Calculated properties

According to HSE06, trigonal Bi<sub>2</sub>In<sub>4</sub>S<sub>9</sub> (P-3c1) has a computed smallest direct gap of 2.21 eV, a computed band-gap energy (incl. SOC) of 1.67 eV and a computed smallest same-k valence-to-conduction gap with SOC of 1.90 eV.
At the r2SCAN+rVV10 level, monoclinic Na<sub>2</sub>LaBiSe<sub>4</sub> (P2/m) shows a computed smallest direct gap of 2.18 eV and a computed band-gap energy (incl. SOC) of 1.48 eV.
At the r2SCAN level, full-Heusler Ru<sub>2</sub>TiSi shows a computed smallest direct gap of 0.70 eV.
At the HSE06 level, triclinic manganese hydrazinium sulfate (P-1) shows a computed smallest direct gap of 5.88 eV.
According to HSE06, Cs3MnBr7 (P4/mbm) has a computed smallest direct gap of 1.21 eV.
According to HSE06, rhombohedral K<sub>3</sub>U<sub>3</sub>GeS<sub>8</sub> (R-3m) has a computed smallest direct gap of 0.89 eV.
According to HSE06, WICl3 (C2/m) has a computed smallest direct gap of 1.20 eV.
According to HSE06, monoclinic RbTl<sub>2</sub>ReF<sub>8</sub> (P2/m) has a computed smallest direct gap of 1.81 eV.
At the HSE06 level, C20H13IO2S (P-1) shows a computed smallest direct gap of 3.67 eV, a computed band-gap energy (incl. SOC) of 3.64 eV and a computed smallest same-k valence-to-conduction gap with SOC of 3.66 eV.
According to GW (G0W0@r2SCAN), trigonal BaCa<sub>2</sub>MgSi<sub>2</sub>O<sub>8</sub> (P-3) has a computed smallest direct gap of 8.22 eV, a spectral weight of the quasiparticle peak at the VBM of 0.79, a QP weight at the CBM of 0.86, a computed band-gap energy (incl. SOC) of 8.12 eV and a computed smallest same-k valence-to-conduction gap with SOC of 8.21 eV.
According to HSE06, orthorhombic K<sub>2</sub>AgNbS<sub>4</sub> (Fddd) has a computed smallest direct gap of 2.69 eV and a computed band-gap energy (incl. SOC) of 2.51 eV.
At the HSE06 level, monoclinic Cs<sub>3</sub>Sr<sub>2</sub>UO<sub>6</sub> (C2/m) shows a computed smallest direct gap of 2.94 eV.